First-principles data

With r2SCAN+SOC, we obtain for positive charge carriers (holes) in lanthanum yttrium oxide (P2_1/m) a maximum power factor per unit relaxation time (PF/τ) at 300 K of 23 ×10¹⁰ W/(m K² s), a maximum power factor per unit relaxation time (PF/τ) at 600 K of 34 ×10¹⁰ W/(m K² s) and a maximum power factor per unit relaxation time (PF/τ) at 900 K of 38 ×10¹⁰ W/(m K² s).

With HSE06+SOC, we obtain for conduction-band electrons in As2 Te5 (C2/m) a peak relaxation-time-normalized power factor at 600 K with S at least 100 μV K⁻¹ in absolute value of 18 ×10¹⁰ W/(m K² s) and a peak relaxation-time-normalized power factor at 900 K with S at least 100 μV K⁻¹ in absolute value of 35 ×10¹⁰ W/(m K² s).

With HSE06+SOC, we obtain for positive charge carriers (holes) in Hg1 Te2 Zn1 (Cm) a peak relaxation-time-normalized power factor at 300 K with S at least 100 μV K⁻¹ in absolute value of 4.5 ×10¹⁰ W/(m K² s) and a peak relaxation-time-normalized power factor at 600 K with S at least 100 μV K⁻¹ in absolute value of 15 ×10¹⁰ W/(m K² s).

With r2SCAN+SOC, we obtain for conduction-band electrons in Cd4 S3 Te1 (R3m) (remark: The undoped crystal's own electrons and holes change the coefficient by 10 μV/K or more up to 10¹⁸ per cm³ at 300 K, up to 10¹⁹ at 600 K and up to 10¹⁹ at 900 K, and the second set's often at heavier doping and lower temperature too. Those values hang on the gap, and on giving electrons and holes the same relaxation time. r2SCAN usually makes a gap too narrow. HSE06 gives these bands a gap of 0.37 eV) a maximum power factor per unit relaxation time (PF/τ) at 300 K of 1.2 ×10¹⁰ W/(m K² s), a maximum power factor per unit relaxation time (PF/τ) at 600 K of 3.6 ×10¹⁰ W/(m K² s) and a maximum power factor per unit relaxation time (PF/τ) at 900 K of 6.6 ×10¹⁰ W/(m K² s).

With HSE06+SOC, we obtain for electrons in Pb2O(SO4) (C2/m) a maximum power factor per unit relaxation time (PF/τ) at 300 K of 3.9 ×10¹⁰ W/(m K² s), a maximum power factor per unit relaxation time (PF/τ) at 600 K of 10 ×10¹⁰ W/(m K² s) and a maximum power factor per unit relaxation time (PF/τ) at 900 K of 16 ×10¹⁰ W/(m K² s).

With HSE06+SOC, we obtain for conduction-band electrons in Cu1 Ge1 N1 O1 (Pmc2_1) a maximum power factor per unit relaxation time (PF/τ) at 300 K of 6.0 ×10¹⁰ W/(m K² s), a maximum power factor per unit relaxation time (PF/τ) at 600 K of 20 ×10¹⁰ W/(m K² s) and a maximum power factor per unit relaxation time (PF/τ) at 900 K of 38 ×10¹⁰ W/(m K² s).

Calculations on conduction-band electrons in Al1 Ga3 O6 (P-1) with HSE06+SOC yield a maximum power factor per unit relaxation time (PF/τ) at 300 K of 2.3 ×10¹⁰ W/(m K² s), a maximum power factor per unit relaxation time (PF/τ) at 600 K of 6.4 ×10¹⁰ W/(m K² s) and a maximum power factor per unit relaxation time (PF/τ) at 900 K of 12 ×10¹⁰ W/(m K² s).

Calculations on conduction-band electrons in O3 Pt1 Sr1 (Cmcm) with HSE06+SOC yield a maximum power factor per unit relaxation time (PF/τ) at 300 K of 34 ×10¹⁰ W/(m K² s), a maximum power factor per unit relaxation time (PF/τ) at 600 K of 68 ×10¹⁰ W/(m K² s) and a maximum power factor per unit relaxation time (PF/τ) at 900 K of 84 ×10¹⁰ W/(m K² s).

Calculations on conduction-band electrons in I4 In1 Li1 O12 (P-1) with HSE06+SOC yield a maximum power factor per unit relaxation time (PF/τ) at 300 K of 7.2 ×10¹⁰ W/(m K² s), a maximum power factor per unit relaxation time (PF/τ) at 600 K of 15 ×10¹⁰ W/(m K² s) and a maximum power factor per unit relaxation time (PF/τ) at 900 K of 20 ×10¹⁰ W/(m K² s).

With r2SCAN+SOC, we obtain for conduction-band electrons in Bi2 F1 In1 S4 (C2/m) a maximum power factor per unit relaxation time (PF/τ) at 300 K of 6.9 ×10¹⁰ W/(m K² s), a maximum power factor per unit relaxation time (PF/τ) at 600 K of 17 ×10¹⁰ W/(m K² s) and a maximum power factor per unit relaxation time (PF/τ) at 900 K of 31 ×10¹⁰ W/(m K² s).

With r2SCAN+SOC, we obtain for positive charge carriers (holes) in Ge1 Li1 (I4_1/a) (remark: The undoped crystal's own electrons and holes change the coefficient by 10 μV/K or more up to 10²⁰ per cm³ at 300 K, up to 10²⁰ at 600 K and up to 10²⁰ at 900 K, and the second set's often at heavier doping and lower temperature too. Those values, of which some even have their sign reversed, hang on the overlap, and on giving electrons and holes the same relaxation time. r2SCAN can close a real gap. HSE06 gives these bands no gap) a maximum power factor per unit relaxation time (PF/τ) at 300 K of 4.8 ×10¹⁰ W/(m K² s), a maximum power factor per unit relaxation time (PF/τ) at 600 K of 19 ×10¹⁰ W/(m K² s) and a maximum power factor per unit relaxation time (PF/τ) at 900 K of 36 ×10¹⁰ W/(m K² s).

With HSE06+SOC, we obtain for holes in Rb3ScF6 (Fm-3m) (remark: The holes are so heavy that they may hop rather than move in bands, which the calculation assumes) a maximum power factor per unit relaxation time (PF/τ) at 300 K of 12 ×10¹⁰ W/(m K² s), a maximum power factor per unit relaxation time (PF/τ) at 600 K of 15 ×10¹⁰ W/(m K² s) and a maximum power factor per unit relaxation time (PF/τ) at 900 K of 17 ×10¹⁰ W/(m K² s).

Calculations on positive charge carriers (holes) in Ag1 In1 S5 Zn3 (P1) with r2SCAN+SOC yield a peak relaxation-time-normalized power factor at 300 K with S at least 100 μV K⁻¹ in absolute value of 6.9 ×10¹⁰ W/(m K² s).

With r2SCAN+SOC, we obtain for holes in GaPO4 (C2221) (remark: The holes are so heavy that they may hop rather than move in bands, which the calculation assumes) a maximum power factor per unit relaxation time (PF/τ) at 300 K of 16 ×10¹⁰ W/(m K² s), a maximum power factor per unit relaxation time (PF/τ) at 600 K of 16 ×10¹⁰ W/(m K² s) and a maximum power factor per unit relaxation time (PF/τ) at 900 K of 15 ×10¹⁰ W/(m K² s).

Calculations on positive charge carriers (holes) in fluorite thorium dioxide with r2SCAN+SOC yield a maximum power factor per unit relaxation time (PF/τ) at 300 K of 61 ×10¹⁰ W/(m K² s), a maximum power factor per unit relaxation time (PF/τ) at 600 K of 110 ×10¹⁰ W/(m K² s) and a maximum power factor per unit relaxation time (PF/τ) at 900 K of 130 ×10¹⁰ W/(m K² s).

With HSE06+SOC, we obtain for positive charge carriers (holes) in 3R β-copper(I) thiocyanate (R3m) a maximum power factor per unit relaxation time (PF/τ) at 300 K of 9.1 ×10¹⁰ W/(m K² s), a maximum power factor per unit relaxation time (PF/τ) at 600 K of 25 ×10¹⁰ W/(m K² s) and a maximum power factor per unit relaxation time (PF/τ) at 900 K of 44 ×10¹⁰ W/(m K² s).

With r2SCAN+SOC, we obtain for positive charge carriers (holes) in F5 Sb1 Sr1 (Pbcm) a maximum power factor per unit relaxation time (PF/τ) at 300 K of 6.9 ×10¹⁰ W/(m K² s), a maximum power factor per unit relaxation time (PF/τ) at 600 K of 13 ×10¹⁰ W/(m K² s) and a maximum power factor per unit relaxation time (PF/τ) at 900 K of 18 ×10¹⁰ W/(m K² s).

With r2SCAN+SOC, we obtain for holes in In2TeO6 (P321) (remark: The holes are so heavy that they may hop rather than move in bands, which the calculation assumes) a maximum power factor per unit relaxation time (PF/τ) at 300 K of 14 ×10¹⁰ W/(m K² s), a maximum power factor per unit relaxation time (PF/τ) at 600 K of 16 ×10¹⁰ W/(m K² s) and a maximum power factor per unit relaxation time (PF/τ) at 900 K of 15 ×10¹⁰ W/(m K² s).

With HSE06+SOC, we obtain for conduction-band electrons in fluorite zirconia a maximum power factor per unit relaxation time (PF/τ) at 300 K of 8.4 ×10¹⁰ W/(m K² s), a maximum power factor per unit relaxation time (PF/τ) at 600 K of 24 ×10¹⁰ W/(m K² s) and a maximum power factor per unit relaxation time (PF/τ) at 900 K of 54 ×10¹⁰ W/(m K² s).

With r2SCAN+SOC, we obtain for positive charge carriers (holes) in Ba1 S3 Te1 (Pnma) a maximum power factor per unit relaxation time (PF/τ) at 300 K of 13 ×10¹⁰ W/(m K² s), a maximum power factor per unit relaxation time (PF/τ) at 600 K of 25 ×10¹⁰ W/(m K² s) and a maximum power factor per unit relaxation time (PF/τ) at 900 K of 33 ×10¹⁰ W/(m K² s).

With HSE06+SOC, we obtain for electrons in Cd4Te3Se (Pmm2) a maximum power factor per unit relaxation time (PF/τ) at 300 K of 1.2 ×10¹⁰ W/(m K² s), a maximum power factor per unit relaxation time (PF/τ) at 600 K of 3.4 ×10¹⁰ W/(m K² s) and a maximum power factor per unit relaxation time (PF/τ) at 900 K of 6.1 ×10¹⁰ W/(m K² s).

With r2SCAN+U+SOC, we obtain for electrons in CoInTeO6 (P312) a maximum power factor per unit relaxation time (PF/τ) at 300 K of 2.4 ×10¹⁰ W/(m K² s), a maximum power factor per unit relaxation time (PF/τ) at 600 K of 6.9 ×10¹⁰ W/(m K² s) and a maximum power factor per unit relaxation time (PF/τ) at 900 K of 17 ×10¹⁰ W/(m K² s).

Calculations on holes in In2Te2Se (I41md) with HSE06+SOC yield a maximum power factor per unit relaxation time (PF/τ) at 300 K of 12 ×10¹⁰ W/(m K² s), a maximum power factor per unit relaxation time (PF/τ) at 600 K of 34 ×10¹⁰ W/(m K² s) and a maximum power factor per unit relaxation time (PF/τ) at 900 K of 51 ×10¹⁰ W/(m K² s).

With r2SCAN+SOC, we obtain for holes in Tl2SiSe3 (P-1) a maximum power factor per unit relaxation time (PF/τ) at 300 K of 11 ×10¹⁰ W/(m K² s), a maximum power factor per unit relaxation time (PF/τ) at 600 K of 28 ×10¹⁰ W/(m K² s) and a maximum power factor per unit relaxation time (PF/τ) at 900 K of 39 ×10¹⁰ W/(m K² s).